DFT results

acetic-acid-assisted hydrolysis of the Si-O bond in SiF3-OSiH3, a cluster model of SiO2, in aqueous solution, 3 extra explicit H2O, [etchant] = 1 M, associative pathway | ωB97M-V/SMD//B3LYP-D4 (remark: this method missed its lab check; the change with temperature is unreliable) | Gibbs energy barrier at 80 °C (largest rise from the reactants or any minimum reached first): 39.2 kJ/mol | log10 of the Eyring rate per bond in s⁻¹ (80 °C, 1 mol/L of etchant): 7.1